| Compound | Space group | Method | Result | observed |
|---|---|---|---|---|
| K | Im-3m | DFT (PBE) | a 5.241 Å; mass per unit volume 0.902 g/cm3; avg. NN distance r<sub>NN</sub> 4.539 Å; minimum nearest-neighbour distance 4.539 Å | a = 5.2 Å, density 0.86 g/cm³ (cubic, 293 K) |
| 2H-SnS<sub>2</sub> | - | PBE+D3(BJ) | a 3.667 Å; c-axis length 5.799 Å; mass per unit volume 4.495 g/cm3; avg. NN distance r<sub>NN</sub> 2.582 Å; average spacing between neighboring layers 5.799 Å | a = 3.64 Å (hP3), density 4.5 g/cm³ (288 to 298 K) |